| crystal | case | functional | remark | result |
|---|---|---|---|---|
| Pt(111)/monoclinic HfO$_2$(010)/Pt(111) stack | added Si atom (bonded to 5 O at 1.68 to 1.79 Å; 3.2 Å into the monoclinic HfO2(010) from the electrode's outer plane) at Si on Hf's site (3.2 Å into the monoclinic HfO2(010) from the electrode's outer plane) in a stack | r2SCAN ΔSCF | atoms' shifts narrowly missed their lab check; one small model of the interface; atoms move off their sites; the oxide's binding energies are probably too high | core-level Si 2p binding energy (from the Fermi level, calibrated to one measured line) 102.40 eV |
| amorphous SiO$_2$ capacitor with TiN(001) electrodes and 1.7 excess O atoms per nm² | Si atom (bonded to 1 H at 1.50 Å and 3 O at 1.60 to 1.71 Å; bonded to the added H; 2.6 Å into the amorphous SiO2 from the electrode's outer plane) at H on O's site (2.0 Å into the amorphous SiO2 from the electrode's outer plane) in a stack | r2SCAN ΔSCF | atoms' shifts narrowly missed their lab check; one small model of the interface; the oxide's binding energies are probably too high | core-level Si 2p binding energy (from the Fermi level, calibrated to one measured line) 102.93 eV |
| amorphous HfO2 on amorphous InGaZnO4 | added Si atom (bonded to 4 O at 1.59 to 1.67 Å; 3.4 Å into the amorphous InGaZnO4 from the interface) at Si on Ga's site with added H (charge +2; 2.6 Å into the amorphous InGaZnO4 from the interface) in a stack | HSE06 ΔSCF | atoms' shifts narrowly missed their lab check; one small model of the interface; includes a wider rearrangement of the stack | core-level Si 2p binding energy (from the valence band maximum of amorphous InGaZnO4, calibrated to one measured line) 100.10 eV |